At the optB88-vdW level, NbMoSi in #69 shows a density of states within about 0.2 eV of the Fermi energy of 0.848 states/eV per atom.

According to DFT (PBEsol), AlB2-type TiB2 in P6/mmm (+2.4% biaxial strain in the (10-10) plane, other dimensions held) has a density of states within about 0.2 eV of the Fermi energy of 0.139 states/eV per atom, a strain energy Es of 19.50 meV/atom and a mean in-plane stress (negative in compression) of 14.72 GPa.

According to rSCAN, HfZn2 in #191 has a density of states within about 0.2 eV of the Fermi energy of 0.562 states/eV per atom and a Fermi velocity averaged over the Fermi surface of 5.057 10⁵ m/s.

At the DFT (PBEsol) level, YRuPdSi2 in I-4m2 shows a density of states within about 0.2 eV of the Fermi energy of 0.448 states/eV per atom, a modulus of rigidity (Hill average) of 90.98 GPa, an E_VRH of 229.8 GPa, a c11 of 260.5 GPa, a c12 of 126.6 GPa and a c13 of 101.4 GPa.

According to r2SCAN meta-GGA, Ta2CoAl3 in R-3m has a density of states within about 0.2 eV of the Fermi energy of 0.752 states/eV per atom, a Drude ħω_p (rms average over x, y and z) of 3.385 eV, an intraband plasma energy for polarisation parallel to the basal plane of 3.291 eV, a mean ρ0 × λ over crystal directions of 14.23 10⁻¹⁶ Ω m², a basal-plane ρλ of 15.08 10⁻¹⁶ Ω m² and a ρ0 × λ (∥ c) of 12.80 10⁻¹⁶ Ω m².

At the r²SCAN+SOC level, GeNbSi2C3Sn in Cm (on the lattice of GePbSi2C3Sn) shows a density of states within about 0.2 eV of the Fermi energy of 0.466 states/eV per atom.

At the DFT-LDA level, Zr3MoCN3 in #38 shows a density of states within about 0.2 eV of the Fermi energy of 0.352 states/eV per atom.

At the HSE06 hybrid DFT level, L10 NiFe (+3% uniaxial strain along [100]) shows a density of states within about 0.2 eV of the Fermi energy of 0.269 states/eV per atom, a spin polarization near EF of -19.05 %, a largest atomic spin magnetic moment of 3.436 μ_B and an applied uniaxial stress (σ > 0 for tension) of 6.406 GPa. Experiment gives unstrained Fe0.5Ni0.5 (alloy, Fm-3m) an ordered moment of 2.54 μB (single crystal, for Fe, 300 K, disordered, neutron scattering).

At the HSE06 hybrid DFT level, Rh2ZnIn in #123 shows a density of states within about 0.2 eV of the Fermi energy of 0.265 states/eV per atom, a Fermi velocity averaged over the Fermi surface of 7.584 10⁵ m/s, a modulus of rigidity (Hill average) of 84.49 GPa, an E_VRH of 219.2 GPa, a c11 of 265.9 GPa and a c12 of 134.4 GPa.

At the r2SCAN meta-GGA level, NiIr5 in #187 shows a density of states within about 0.2 eV of the Fermi energy of 1.223 states/eV per atom, a Drude ħω_p (rms average over x, y and z) of 6.954 eV, an intraband plasma energy for polarisation parallel to the basal plane of 7.299 eV, an ωp ∥ c of 6.208 eV, a mean ρ0 × λ over crystal directions of 5.564 10⁻¹⁶ Ω m² and a basal-plane ρλ of 5.166 10⁻¹⁶ Ω m².

At the DFT (PBEsol) level, La2InAl in #225 shows a density of states within about 0.2 eV of the Fermi energy of 0.520 states/eV per atom, a Fermi velocity averaged over the Fermi surface of 3.748 10⁵ m/s, a modulus of rigidity (Hill average) of 25.16 GPa, an E_VRH of 65.45 GPa, a c11 of 68.34 GPa and a c12 of 47.87 GPa.

At the revTPSS level, Lu2Ni2GeSi in P-6m2 shows a density of states within about 0.2 eV of the Fermi energy of 0.538 states/eV per atom.